{"formula": "TiN(111) covered by a complete O layer continuing the N sublattice, with H on one third of the O atoms", "case": "reaction Ru(cymene)(chd) → Ru(cymene)* + chd (with further changes of bonds; Ru(cymene)(chd) = (1,3-cyclohexadiene)(p-cymene)ruthenium), 0.93 nm² periodic slab model", "xc": "RPBE//r²SCAN+rVV10", "remark": "r2SCAN+rVV10 missed its lab check on barriers; crowded by its periodic images; other bonds change too", "ETS − EIS, with the adsorbed state as initial state (IS) [eV]": 2.03, "ETS − E(separated reactants) [eV]": 2.39}
{"formula": "Si0.5Ge0.5(100), with OH on each dimer's Si and H on its Ge, on alternate sides of the row", "case": "reaction Ge-H* + MoCl5 → Ge-MoCl4* + HCl at a full inhibitor layer of (dimethylamino)trimethylsilane (bound by SiMe3(NMe2) + H* → SiC3H9* + C2H7N; 3.3 per nm²), less one molecule per cell,, 1.22 nm² cell, gas at 10 Pa", "xc": "transition-state theory on HSE06-D3(BJ)//r²SCAN+rVV10", "remark": "not checked against measurements; an electron may have moved between the precursor and the surface; from a constrained structure, not a true saddle; its electronic state is in doubt; one random arrangement of the alloy; with estimated vibrations", "common logarithm of the net per-site reaction rate in s⁻¹ at 250 °C, competition from other reactions ignored": -5.1, "common logarithm of the net per-site reaction rate in s⁻¹ at 400 °C, competition from other reactions ignored": -4.0, "common logarithm of the net per-site reaction rate in s⁻¹ at 550 °C, competition from other reactions ignored": -3.2}
{"formula": "clean Cu(100)", "case": "tricarbonyl(trimethylenemethane)ruthenium adsorbed on a full inhibitor layer of butanethiol (bound by BuSH → C4H9S* + ½ H2; 5.9 per nm²), less one molecule per cell,, 1.01 nm² periodic slab model", "xc": "r²SCAN+rVV10", "remark": "not checked against measurements; the reference layer relaxed to a lower form", "energy of molecular adsorption, with negative values meaning bound [eV]": -0.44}
{"formula": "a-Si3N4 with 4.3 NH2/nm² and 4.3 NH/nm²", "case": "reaction [C4H10O3Si]H* + HfCl4 → [C4H10O3Si]HfCl3* + HCl at a full inhibitor layer of butyltrihydroxysilane (bound by Si(nBu)(OH)3 + NH2* → SiC4H11O3* + NH3; 3.4 per nm²), lateral cell area 1.16 nm², under 10 Pa of gas", "xc": "transition-state theory on optB88-vdW//r²SCAN+rVV10", "remark": "not checked against measurements; from a constrained structure, not a true saddle; its edge-sharing tetrahedra may be unusually reactive; one patch of a glass that a learned potential made; the slab has a lower form; the top may be a constrained point on the way into the layer; with estimated vibrations", "log10 of the first-order rate constant for reaction of the adsorbed species, in s⁻¹, at 250 °C": 8.3}